DFT results

Q: What does DFT (LDA) give for L12 VIr3?
A: The D(E) averaged from about 0.4 eV below to about 0.4 eV above E_F is 0.690 states/eV per atom.